Within PBEsol, a (010)-oriented ordered GaP$_{0.75}$Sb$_{0.25}$ surface in Cm, No. 8 (7.9-Å-thick slab) is found to have a surface energy γ of 0.69 J/m².